Compound & Symmetry & Case & Method & Remark & Result \\
\hline
RaAgSF & P4/nmm & - & PET-MAD-S 1.6 (machine-learned potential) & without LO-TO splitting & highest optical phonon frequency at Γ 270 cm^-1 \\
InGeS3 & P-31m & sheet, 1 layer & HSE06+D3 & - & ionisation energy 6.88 eV \\
Ga$_{2}$Zn$_{2}$Sc & #139 & (100) slab, thickness t = 5.9 Å & DFT-LDA & - & workfunction 4.47 eV \\
Ru3Co & P63/mmc & (0001) surface, 8.3 Å film & DFT (PBEsol) & - & surface energy σ 2.94 J m⁻² \\
W$_{8}$Ta & #139 & neutral Ta$_\text{W}$ defect (next to 8 W), supercell of 27 atoms & DFT (PBEsol) & doubtful & density of states N(E) averaged over approximately E$_{F}$ ± 0.4 eV 0.439 states/eV per atom \\
Zn$_{3}$Zr$_{2}$Hf & #123 & (110) slab, thickness t = 11.6 Å & vdW-DF-C09 & - & workfunction 3.65 eV \\
Hg$_{2}$SeTe & #160 & neutral Se$_\text{i}$ defect, 32-atom supercell, referenced to the pure elements & DFT-LDA & doubtful: it includes the strain energy of another functional's geometry & defect formation energy 1.44 eV \\
2H-NbSe$_{2}$ & - & Bi$_\text{Se}$ defect, 1 of 36 replaced & HSE06+D3(BJ) & doubtful: the cells may differ in a second way, such as a distortion that only some of them made, so their differences needn't come from the stated change & density of states N(E) averaged over approximately E$_{F}$ ± 0.4 eV 0.448 states/eV per atom \\
Cu$_{4}$MgCa$_{2}$Si$_{3}$ & #115 & - & hybrid DFT (HSE06) & - & density of states N(E) averaged over approximately E$_{F}$ ± 0.4 eV 0.310 states/eV per atom \\
hexagonal Laves phase Fe$_{2}$Hf & - & (10$\bar{1}$0) slab, thickness t = 8.4 Å & DFT (r2SCAN) & - & surface energy σ 2.52 J m⁻² \\
L10 FeNi & #123 & (110) slab, thickness t = 7.0 Å & DFT (PBEsol) & - & density of states N(E) averaged over approximately E$_{F}$ ± 0.2 eV 1.093 states/eV per atom; near-E$_{F}$ spin polarization -66.05 %; maximum local spin moment 2.900 Bohr magnetons \\
PtSi & - & (101) film, t ≈ 8 Å, outermost Pt atoms replaced with Co & BEEF-vdW & - & workfunction 4.49 eV \\